Simulation summary

formula, space group, theory, density of states N(E) averaged over approximately EF ± 0.4 eV [states/eV per atom], spin polarisation near the Fermi level [%], largest local spin magnetic moment μ_spin [μ_B]
cubic NpTe, Fm-3m, r²SCAN, 1.673, 73.99, 4.111